{"compound": "amorphous InGaZnO₄ with a low mass density of 5.53 g cm⁻³", "system": "Ga atom (bonded to 4 O; 3.68 Å from the defect) at an O vacancy holding two H (charge 0; as two H on metals; the missing O was bonded to 2 In, 1 Ga and 1 Zn; nearest metals Ga at 1.7 Å, Zn at 2.1 Å, In at 2.5 Å, In at 2.8 Å and Ga at 2.9 Å)", "method": "LAK on r2SCAN geometries", "remark": "such values missed their lab check; a learned potential made the glass", "C_Q(⁷¹Ga) [MHz]": -7.8}